Simulation summary

Neutral interstitial N in zincblende AlN (54-atom supercell, Al-rich conditions) was studied in r²SCAN (remark: doubtful: it includes the strain energy of another functional's geometry), where its defect formation enthalpy ΔHf equals 8.43 eV.